We ran PET-MAD-S 1.6+D3(BJ) (machine-learned potential) on InGa2P3 (space group P3m1) (-0.8% biaxial strain in the (0001) plane) and found that its energy relative to the unstrained cell is 1.450 meV/atom and its mean in-plane stress, positive in tension is -1.356 GPa.

When Ag2CdSnSe4 (space group #121) (+3% (110) biaxial strain) is calculated with PET-OMat-S (machine-learned potential), the energy relative to the unstrained cell is 11.01 meV/atom and the mean in-plane stress, positive in tension is 1.988 GPa.